A complex of O-site C and an interstitial K atom in α-quartz SiO<sub>2</sub> (charge 0, spin 1/2, about C1 symmetry, nucleus: O with 2 Si at 1.61 Å, 2.74 Å from the atom with the most spin) was studied in hybrid DFT (HSE06), where its Fermi contact hyperfine coupling a<sub>iso</sub> of ¹⁷O equals -5.74 MHz, its anisotropic part b of the ¹⁷O hyperfine interaction (A∥ = a<sub>iso</sub> + 2b) equals -1.53 MHz, its electric quadrupole interaction constant eQV_zz/h of O-17 equals -5.23 MHz, its quadrupole asymmetry parameter equals 0.18, its Voronoi atomic spin population ρ equals 0.009 electrons and its s-projected spin magnetization within the atom's PAW sphere equals 0.001 electrons.

Within DD-PBE0 on HSE06 geometries, a complex of Zr-site Hf and Zr-site Ti in monoclinic ZrO<sub>2</sub> (P2<sub>1</sub>/c) (charge -2, spin 1, about C1 symmetry, nucleus: O with 2 Zr at 2.11 to 2.23 Å, 1 Hf at 2.15 Å and 1 Ti at 2.25 Å, 2.25 Å from the atom with the most spin) is found to have a Fermi contact hyperfine coupling a<sub>iso</sub> of ¹⁷O of 1.30 MHz, an anisotropic part b of the ¹⁷O hyperfine interaction (A∥ = a<sub>iso</sub> + 2b) of -1.38 MHz, an electric quadrupole interaction constant eQV_zz/h of O-17 of 0.35 MHz and a Voronoi atomic spin population ρ of 0.039 electrons.